Task: estimate the BEEF-vdW result for WRuCoAl (Pmmm).
Answer: density of states within about 0.2 eV of the Fermi level 0.462 states/eV per atom, mean Fermi velocity 4.275 10⁵ m/s, spin polarisation near the Fermi level 42.21 %, largest spin moment on one atom 1.261 μB, magnetocrystalline anisotropy (positive for an easy axis) 0.360 meV/atom and magnetocrystalline anisotropy per volume (positive for an easy axis) 4.315 MJ/m³